{"formula": "TaWMo2Se8", "sg": "P-6m2", "case": "neutral Mo vacancy, 36-atom cell, from the pure elements", "xc": "PET-OMat-S (machine-learned potential)", "remark": "doubtful: it includes the strain energy of another functional's geometry", "defect formation energy [eV]": 4.56}
{"formula": "rhombohedral CsRbO6Cl2", "sg": "R3m", "case": "I(Cl) (site 2 of 2), 1 in 6", "xc": "PBE+D4", "ΔE_sub [eV]": 0.15}